DFT results

crystal & case & method & length of the new In-Si bond in the product [Å] & length of the new Cl-Si bond in the product [Å] \\
\hline
clean Si(111)-2x2, adatom model & reaction InCl3(g) → InCl2* + Cl* (dissociative adsorption; InCl2 goes to the Si rest atom and Cl to the Si adatom) at an adatom and the nearest rest atom (bare Si and bare Si), 1.54 nm² surface cell & r²SCAN+rVV10 & 2.55 & 2.07 \\